VASP (PBE) with frozen cores predicts that strained W (glide −0.6%, normal +1%) has an unstable stacking energy γ_us of 2.05 J/m2, a tetragonal shear constant C′ of 156 GPa and a lattice friction stress at 0 K of 1.23 GPa.
VASP (PBE) with frozen cores predicts that unstrained W-10Re alloy has an unstable stacking energy γ_us of 1.93 J/m2, a tetragonal shear constant C′ of 164 GPa and a lattice friction stress at 0 K of 0.879 GPa.